| Compound | Space group | System | Theory | Remark | Result |
|---|---|---|---|---|---|
| protonolysis reaction Ta(OH)2Cl3(g) + H2O(g) → Ta(OH)3Cl2(g) + HCl(g) | - | - | r2SCAN-D4//ωB97X-D3(BJ) | the same calculation in ωB97M-V missed its lab check on activation energies; the saddle lies below the separated products | activation enthalpy at 298 K (from separated reactants, singlet path) -12.3 kJ/mol |
| hafnon (HfSiO4) | - | N_{O}–N_{O} complex, charge +1, spin 1/2, about C1 symmetry, nucleus: Si with 3 O at 1.62 Å and 1 N at 1.76 Å, 2.56 Å from the atom with the most spin | hybrid DFT (HSE06) | a lower, rearranged state exists | net spin on the atom (in its Voronoi cell) 0.026 electrons; net s spin on the atom (in its PAW sphere) 0.007 electrons; net p spin on the atom (in its PAW sphere) 0.016 electrons; net d spin on the atom (in its PAW sphere) 0.006 electrons |
| 4H-SiC | - | Os_{Si} defect, 4H polytype, charge +2, spin 1, on the quasi-cubic site of Si, about C3v symmetry, nucleus: C with 4 Si at 1.87 to 1.90 Å, 3.64 Å from the atom with the most spin, mean of 6 alike | hybrid DFT (HSE06) | - | isotropic ¹³C hyperfine coupling a 1.20 MHz; axial ¹³C hyperfine coupling b (A∥ = a + 2b) 0.53 MHz; net spin on the atom (in its Voronoi cell) 0.005 electrons; net p spin on the atom (in its PAW sphere) 0.003 electrons |
| WF6 adsorbed on (112)-oriented, Si-terminated tetragonal WSi2 after prior adsorption of 7.2 H atoms/nm² | - | A = 1.24 nm² | optB88-vdW//rev-vdW-DF2 | the same calculation in rev-vdW-DF2 missed its lab check on clean surfaces; the layer rearranges into a higher form than its reference, and a lower one may exist | adsorption energy (negative if bound) -0.75 eV; change in adsorption energy from the clean surface (positive if weaker) 0.38 eV |
| one Cr adatom at the triangular-microfaceted B step of the Cu(111) surface | - | - | DFT (PBEsol) | the same calculation in r2SCAN+rVV10 missed its lab check on metal adatoms | adsorption energy at the step's foot, from the free atom (negative if bound) -3.257 eV |
| single H atom adsorbed on the distorted bare (100) surface of cubic TaN | - | - | rev-vdW-DF2 | a soft, vacancy-free slab, unlike the real crystal | distance to the nearest Ta atom (at its lowest site) 1.79 Å; height above the clean surface's outermost atom (at its lowest site) 1.45 Å; Bader charge (at its lowest site) -0.45 e; magnitude of its Hirshfeld spin moment (at its lowest site) 0.00 μB |
| first intermediate in the aqueous cleavage of the Si-H bond of SiH(NH2)2-H (a cluster model of hydrogen-rich nitride or polysilazane) by HF | - | 3 further explicit waters, etchant at 1 mol/L, associative path; at this point: adduct | ωB97M-V/SMD//B3LYP-D4 | - | Si-H Wiberg bond order (bond to the leaving group) 0.86; intrinsic atomic orbital charge on the central Si 1.32 e; intrinsic atomic orbital charge on the leaving H -0.23 e; Si-F Wiberg bond order (new bond) 0.46 |
| C diffusion along the fcc Ir Σ3[1-10](111) STGB | - | - | DFT (r2SCAN) | this method missed its lab check | migration barrier of the interstitial C (along [1-10]) 1.20 eV; migration barrier of the interstitial C (along [11-2]) 1.20 eV |
| Si_Mg-doped MgZnO2 (Pmc21) at 6.25% site fraction, 1.3×10²¹ Si/cm³ | - | atomically ordered alloy, neutral dopants on a regular lattice, r2SCAN cell of the dopant-free crystal, SOC off | DFT (r2SCAN) | the same calculation in HSE06 missed its lab check | theoretical change in the band gap on doping (between the host-like band edges) -0.129 eV |
| hydroxylated monoclinic HfO2(-111) with 2.3 singly coordinated (terminal) OH, 2.3 bridging OH and 2.3 H2O per nm² | - | reaction O-H* + SiH3(NiPr2) → O-SiH3* + HNiPr2 (first ligand exchange), surface supercell of 1.31 nm² | RPBE//r2SCAN+rVV10 | r2SCAN+rVV10 missed its lab check on barriers; a higher saddle may lie on the way | activation barrier (from the adsorbed state) 1.23 eV; transition-state energy (relative to the separated reactants) 1.73 eV |
| reactant complex (RC) for TiBr4 + CH3C(O)OH → Ti(CH3C(O)O)Br3 + HBr (protolysis, gas phase) | - | multiplicity: singlet | r2SCAN-D4//ωB97X-D3(BJ) | not checked against measurements | enthalpy at 298 K relative to the separated reactants -45.8 kJ/mol |
| hexagonal GaN | - | Ir_{Ga} defect, lowest-energy configuration for each charge state | DFT (r2SCAN) | not checked against measurements | lowest principal value of the elastic dipole (positive if it expands the crystal) (charge +2, Fermi level at the valence band top) 1.8 eV; middle principal value of the elastic dipole (positive if it expands the crystal) (charge +2, Fermi level at the valence band top) 9.3 eV; highest principal value of the elastic dipole (positive if it expands the crystal) (charge +2, Fermi level at the valence band top) 9.3 eV |
| gas-phase oxidative addition Rh(MeCp) + SiH4 → RhH(MeCp)(SiH3) | - | - | ωB97M-V//ωB97X-D3(BJ) | this method missed its lab check on transition metals' reaction enthalpies; a species has a lower isomer | reaction enthalpy at 298 K -160.7 kJ/mol; Gibbs energy of reaction at 100 °C and 1 bar -103.0 kJ/mol; Gibbs energy of reaction at 200 °C and 1 bar -87.2 kJ/mol; Gibbs energy of reaction at 300 °C and 1 bar -71.6 kJ/mol; Gibbs energy of reaction at 400 °C and 1 bar -56.1 kJ/mol |
| RuCl(CO)3(ads) on RuAl(110) with Al/Ru termination | - | - | RPBE//rev-vdW-DF2 | the same calculation in rev-vdW-DF2 missed its lab check | formation energy (against Ru(s), CH4(g), H2O(g), HCl(g) and H2(g)) 3.83 eV |
| C interstitial near the amorphous SiO2/amorphous InGaZnO4 interface | - | 1.4 Å inward from interface 2 in amorphous InGaZnO4, bonded to 1 Ga + 2 O at q = +2 and to 2 O + 1 Zn at q = 0 | TASK | one site in one model; a metastable level in HSE06; the glass itself may hold the carrier; includes a wider rearrangement of the stack; not converged with the cell's size; the same calculation in HSE06 missed its lab check | transition level above valence band of amorphous InGaZnO4 (+2/+1) 2.24 eV |
| adsorbed AlH2(CH3) splitting into adsorbed AlH2 and CH3 on θ-CuAl2(101) (Al/Cu-terminated) | - | - | harmonic transition-state theory on optB88-vdW//rev-vdW-DF2 | the same calculation in rev-vdW-DF2 missed its lab check on barriers | log10 of the forward rate constant in s⁻¹ (200 °C) 6.6; log10 of the forward rate constant in s⁻¹ (300 °C) 7.6; log10 of the forward rate constant in s⁻¹ (400 °C) 8.4; log10 of the backward rate constant in s⁻¹ (300 °C, per site at unit coverages) 9.2; log10 of the reaction probability per collision from the gas (300 °C) 0.0 |
| amorphous In-Ga-Zn oxide (In:Ga:Zn = 3:2:1) | - | O atom (bonded to 4 In at 2.06 to 2.20 Å), defect-free, quenched sample 6 | HSE06 on r2SCAN geometries | such values missed their lab check; a learned potential made the glass | quadrupole coupling C_Q of ¹⁷O -1.13 MHz |
| individual Hf atom on the (100) surface of Pt | - | - | r2SCAN+rVV10 | - | distance to the nearest Pt atom (at its lowest site) 2.52 Å; height above the clean surface's outermost atom (at its lowest site) 1.65 Å; Bader charge (at its lowest site) 1.71 e; magnitude of its Hirshfeld spin moment (at its lowest site) 0.00 μB |
| gaseous SbCl5 | - | name: antimony pentachloride | binary-encounter-Bethe (BEB) theory on G0W0 levels//ωB97X-D3(BJ) | not checked against measurements | total electron-impact ionization cross section at 100 eV 19.4 Å²; total electron-impact ionization cross section at 200 eV 14.9 Å²; total electron-impact ionization cross section at 500 eV 8.43 Å²; total electron-impact ionization cross section at 1000 eV 5.03 Å² |
| amorphous In-Ga-O with In:Ga = 1:5 | - | O atom (of those within 4 Å) whose 1s level changes most at an O vacancy (charge 0) | HSE06 on r2SCAN geometries | such values missed their lab check; a learned potential made the glass; some sites include a lasting rearrangement of the glass | size of the quadrupole coupling C_Q of ¹⁷O (mean over the 11 sites where it's bonded to 1 In and 2 Ga) 5.05 MHz |
| zinc-blende AlAs | - | Sn_{i} defect, in the lowest-energy configuration along its migration path | DFT (r2SCAN) | a rival form or path lies close; not checked against measurements | isotropic principal value of the elastic dipole (positive if it expands the crystal) (charge +2, Fermi level at the valence band top) 12.6 eV |
| amorphous phase of In-Ga-Zn-O with 1:4:1 cation stoichiometry | - | O atom (bonded to 1 In, 1 Ga and 2 Zn; 3.48 Å from the defect) at interstitial H (charge -1; as a hydroxyl; nearest metals Ga at 2.3 Å, Zn at 2.6 Å, Ga at 2.6 Å, In at 2.8 Å and Zn at 2.9 Å) | DFT (r2SCAN) | such values missed their lab check; a learned potential made the glass; metals trap two of the electrons, and in HSE06 such forms are almost never as stable as charge +1; includes a lasting rearrangement of the glass | quadrupole coupling C_Q of ¹⁷O 1.98 MHz; field-gradient asymmetry η 0.80 |
| reactant complex (RC) for HfI4 + (CH3)2NNH2 → Hf(CH3N(CH3)NH)I3 + HI (protolysis, gas phase) | - | multiplicity: singlet | PW6B95-D3(BJ)//ωB97X-D3(BJ) | not checked against measurements | enthalpy at 298 K relative to the separated reactants -102.5 kJ/mol |
| hexagonal La2O3 | P-3m1 | Hf_{La}–Y_{La} complex, charge +1, on the O site with 4 La at 2.37 to 2.45 Å, atom: Y with 7 O at 2.24 to 2.60 Å, part of the defect | PBEsol ΔSCF on r2SCAN geometries | such values missed their lab check, which had only other elements | core-level Y 3d binding-energy shift (relative to Y on La's site at charge 0) -0.07 eV |
| clean aluminum (111) surface | - | ordered monolayer of the phosphonic acid C11H25O4P (R-PO(OH)2 → RPO3H* + ½ H2, R = 11-hydroxyundecyl), grafting density 3.63 molecules/nm², 1 per simulation cell | rev-vdW-DF2 | this kind of calculation missed its lab check | monolayer thickness (from the uncoated surface's top atom to the molecules', not counting H) 12.5 Å |
| lone In adatom at a step of Nb(110) whose edge runs along a close-packed row | - | - | transition-state theory on r2SCAN+rVV10 with PBEsol's prefactor | this method missed its lab check on barriers; the program warned about an electronic state; the slab's magnetism may be an artefact | rate per path of descending the step by a hop (25 °C) 36 s⁻¹; rate per path of descending the step by a hop (100 °C) 5100 s⁻¹; rate per path of descending the step by a hop (250 °C) 1.4e+06 s⁻¹; rate per path of descending the step by a hop (400 °C) 3.3e+07 s⁻¹ |
| phosphosilicate glass with one P to eight Si (modelled as Si32P4O74) | - | reaction P=O + HCl → P(Cl)-OH of one molecule with one P=O bond, at one 1.45 Å bond picked for a low transition state, with the attacked P bonded to 4 O, and the double bond's O to 1 P | r2SCAN+rVV10 | the glass is a bond-switching model | theoretical gap of the cell at Γ (before the molecule comes) 5.48 eV; theoretical gap of the cell at Γ (with the molecule beside it, before it reacts) 5.41 eV; theoretical gap of the cell at Γ (in the product) 5.10 eV |
| diamond (C) | - | O_{C}–S_{C} complex, charge +1, spin 1/2, about Cs symmetry, nucleus: C with 4 C at 1.48 to 1.55 Å, 1.48 Å from the atom with the most spin, mean of 2 alike | hybrid DFT (HSE06) | - | principal ¹³C hyperfine value (smallest in size) -25.6 MHz; principal ¹³C hyperfine value (middle in size) -28.9 MHz; principal ¹³C hyperfine value (largest in size) -30.1 MHz; core-polarization part of the isotropic ¹³C hyperfine coupling 3.11 MHz |
| adsorbed Ru(CO) on Ru(10-15) with preadsorbed O at 11.8 atoms/nm² | - | A = 1.35 nm² | rev-vdW-DF2 | the layer rearranges into a higher form than its reference, and a lower one may exist; the search may have missed a lower arrangement of the layer | shortest bond from adsorbate Ru to surface Ru 2.56 Å; Ru-C bond length within the adsorbate 1.90 Å; C-O bond length within the adsorbate 1.15 Å |
| dangling-bond center P2O≡In• near the interface between HfO2 and an In-terminated InP(001) substrate | - | 0.9 Å into the InP from interface 2, the lower cation-terminated (001) face of InP against HfO2, total charge +1, reaction: In-H → bare In + H in a nearby bond | HISS | one path at one site in one model; an end point may not be fully relaxed; the path dips below its start; the products have a lower arrangement; not checked against measurements | reaction energy (final less initial state) -0.41 eV |
| Ta on W's site in free-standing monolayer WS2 (2H) under 2% biaxial compression | - | - | r2SCAN+rVV10 | depends on the cell's size; not checked against measurements | formation energy when neutral (from bcc Ta and bcc W) -0.38 eV |
| InGaZnO4 (R3m) with Sb on 4% of the In sites (4.9×10²⁰ cm⁻³) | - | crystal with Ga and Zn in separate layers, periodic array of neutral dopants, at the undoped r2SCAN lattice, no spin-orbit coupling | LAK on r2SCAN geometries | not checked against measurements | theoretical mean energy of the impurity band in the gap (above the valence band edge) 1.63 eV; theoretical bottom of the impurity band in the gap (above the valence band edge) 1.44 eV; theoretical top of the impurity band in the gap (above the valence band edge) 1.67 eV; filling of the impurity band in the gap 100 %; share on Sb of the impurity band in the gap 31 %; share on Sb's neighbors of the impurity band in the gap 49 % |